DFT results

Calculations on Ti4CN3 [R-3m] with r2SCAN yield a crystallographic density D_x of 5.29 g cm⁻³, a decomposition energy ΔE_d (compound minus competing phases) of 11 meV per atom, an energy of cohesion of 6.80 eV/atom and a total DOS at the Fermi energy of 0.35 per eV per atom. With r2SCAN, we obtain for the Ir-Be-Ga compound Ir4BeGa3 [P4/mmm] a crystallographic density D_x of 15.66 g cm⁻³, a decomposition energy ΔE_d (compound minus competing phases) of 1 meV per atom, an energy of cohesion of 5.60 eV/atom and a total DOS at the Fermi energy of 0.15 per eV per atom. With r2SCAN, we obtain for rock-salt calcium telluride [Fm-3m] a crystallographic density D_x of 4.29 g cm⁻³, a decomposition energy ΔE_d (compound minus competing phases) of -1006 meV per atom and an energy of cohesion of 4.10 eV/atom. When it is measured, the density is 4.33 g/cm³ (B1) and the cohesive energy is 3.43 eV per atom (heats of formation). Calculations on rutile niobium dioxide [P4_2/mnm] with r2SCAN yield a crystallographic density D_x of 5.87 g cm⁻³, a decomposition energy ΔE_d (compound minus competing phases) of 51 meV per atom, an energy of cohesion of 6.78 eV/atom and a total DOS at the Fermi energy of 0.48 per eV per atom. In the lab, it shows a density of 5.9 g/cm³ (rutile type). In the lab, NbO2 (tetragonal, I41/a) shows a cohesive energy of 6.9272 eV per atom (0 K). Calculations on NbMoB3 [Cmcm] with r2SCAN yield a crystallographic density D_x of 7.61 g cm⁻³, a decomposition energy ΔE_d (compound minus competing phases) of -6 meV per atom, an energy of cohesion of 6.80 eV/atom and a total DOS at the Fermi energy of 0.33 per eV per atom. With r2SCAN, we obtain for the Sc-Ni-Sn compound Sc12Ni6Sn [Im-3] a crystallographic density D_x of 4.57 g cm⁻³, a decomposition energy ΔE_d (compound minus competing phases) of 10 meV per atom, an energy of cohesion of 4.60 eV/atom and a total DOS at the Fermi energy of 1.07 per eV per atom. With r2SCAN, we obtain for sodium zinc selenide (Na2Zn2Se3) [C2/c] a crystallographic density D_x of 4.22 g cm⁻³, a decomposition energy ΔE_d (compound minus competing phases) of 4 meV per atom and an energy of cohesion of 2.85 eV/atom. With r2SCAN+rVV10, we obtain for zirconium tantalum carbide (ZrTa2C2) [R-3m] a crystallographic density D_x of 11.81 g cm⁻³, a decomposition energy ΔE_d (compound minus competing phases) of -8 meV per atom, an energy of cohesion of 8.47 eV/atom and a total DOS at the Fermi energy of 0.19 per eV per atom. Calculations on lanthanum tin telluride (La2SnTe) [I4_1/amd] with r2SCAN yield a crystallographic density D_x of 6.16 g cm⁻³, a decomposition energy ΔE_d (compound minus competing phases) of -4 meV per atom, an energy of cohesion of 4.77 eV/atom and a total DOS at the Fermi energy of 0.16 per eV per atom. With r2SCAN+U+rVV10, we obtain for 2H-silver gallium oxide a crystallographic density D_x of 7.35 g cm⁻³ and a decomposition energy ΔE_d (compound minus competing phases) of -67 meV per atom. Calculations on Cs24Cr7O24(AsO4) [P1] with r2SCAN yield a crystallographic density D_x of 4.78 g cm⁻³, a decomposition energy ΔE_d (compound minus competing phases) of 40 meV per atom and an energy of cohesion of 3.92 eV/atom. Calculations on rubidium lead oxide (Rb2PbO2) [P-1] with r2SCAN+rVV10 yield a crystallographic density D_x of 5.59 g cm⁻³, a decomposition energy ΔE_d (compound minus competing phases) of -12 meV per atom and an energy of cohesion of 3.50 eV/atom. Calculations on indium niobium sulfide (InNb2S4) [Imm2] with r2SCAN+rVV10 yield a crystallographic density D_x of 4.67 g cm⁻³, a decomposition energy ΔE_d (compound minus competing phases) of 31 meV per atom, an energy of cohesion of 5.19 eV/atom and a total DOS at the Fermi energy of 0.37 per eV per atom. Calculations on Sb(NS2)8(AsF6)7F6 [C2/m] with rev-vdW-DF2 yield a crystallographic density D_x of 2.82 g cm⁻³ and a decomposition energy ΔE_d (compound minus competing phases) of 66 meV per atom. With r2SCAN, we obtain for magnesium pyrosulfate (MgS2O7) [P-1] a crystallographic density D_x of 2.46 g cm⁻³, a decomposition energy ΔE_d (compound minus competing phases) of -72 meV per atom and an energy of cohesion of 4.54 eV/atom. Calculations on Dy3SnSe2 [P-3m1] with r2SCAN+rVV10 yield a crystallographic density D_x of 8.30 g cm⁻³, a decomposition energy ΔE_d (compound minus competing phases) of 55 meV per atom and a total DOS at the Fermi energy of 0.35 per eV per atom. With PBEsol, we obtain for lanthanum titanium oxide (La3TiO) [Pm-3m] a crystallographic density D_x of 6.51 g cm⁻³, a decomposition energy ΔE_d (compound minus competing phases) of 180 meV per atom and a total DOS at the Fermi energy of 0.98 per eV per atom. Calculations on spinel ZnSc2O4 with r2SCAN+rVV10 yield a crystallographic density D_x of 4.41 g cm⁻³, a decomposition energy ΔE_d (compound minus competing phases) of 40 meV per atom and an energy of cohesion of 6.29 eV/atom. With r2SCAN, we obtain for Ni15O16 [R-3m] a crystallographic density D_x of 6.65 g cm⁻³, a decomposition energy ΔE_d (compound minus competing phases) of 30 meV per atom, an energy of cohesion of 4.85 eV/atom and a total DOS at the Fermi energy of 0.26 per eV per atom. Calculations on MgAs2O6 [P-31m] with r2SCAN+U yield a crystallographic density D_x of 5.01 g cm⁻³ and a decomposition energy ΔE_d (compound minus competing phases) of -49 meV per atom. With r2SCAN, we obtain for Ti2AlC MAX phase a crystallographic density D_x of 4.03 g cm⁻³, a decomposition energy ΔE_d (compound minus competing phases) of -13 meV per atom, an energy of cohesion of 5.94 eV/atom and a total DOS at the Fermi energy of 0.31 per eV per atom. Experimentally, it has a density of 4 g/cm³ (polycrystal, 298 K). With r2SCAN+rVV10, we obtain for Ge2Se3 [P21/c] a crystallographic density D_x of 4.81 g cm⁻³, a decomposition energy ΔE_d (compound minus competing phases) of 115 meV per atom and an energy of cohesion of 3.41 eV/atom. With r2SCANh, we obtain for tin molybdenum oxide (Sn7MoO16) [P-1] a crystallographic density D_x of 7.52 g cm⁻³ and a decomposition energy ΔE_d (compound minus competing phases) of 124 meV per atom. Calculations on terbium bismuth vanadium oxide (TbBiV2O8) [I-4m2] with HSE06 yield a crystallographic density D_x of 5.98 g cm⁻³ and a decomposition energy ΔE_d (compound minus competing phases) of 4 meV per atom.